Calculated properties

* Sc4SiS2 in R-3m: r2SCAN+rVV10 shear modulus 27 GPa, Young's modulus 74 GPa
* AgBiO$_2$ in P2$_1$/m: r2SCAN shear modulus 17 GPa, Young's modulus 45 GPa
* Pr$_2$Co$_2$Al in Immm: r2SCAN shear modulus 23 GPa, Young's modulus 61 GPa
* Ta5Co in C2/m: r2SCAN shear modulus 76 GPa, Young's modulus 203 GPa
* Sr5La5CuNi4O20 in P1: r2SCAN+U shear modulus 79 GPa, Young's modulus 201 GPa
* geikielite (magnesium titanate): r2SCAN shear modulus 95 GPa, Young's modulus 243 GPa
* IrPt in R$\bar{3}$m: r2SCAN shear modulus 121 GPa, Young's modulus 323 GPa
* La$_3$AgSn$_3$ in C2/m: r2SCAN shear modulus 34 GPa, Young's modulus 85 GPa
* BiInTe in Pnma: r2SCAN+rVV10 shear modulus 11 GPa, Young's modulus 27 GPa
* indium bismuthide in P4/nmm: r2SCAN+rVV10 shear modulus 17 GPa, Young's modulus 44 GPa
* Pd$_2$AuSn$_2$ in P3m1: r2SCAN shear modulus 17 GPa, Young's modulus 50 GPa
* CdPdAs4O12 in P-31m: r2SCAN shear modulus 76 GPa, Young's modulus 197 GPa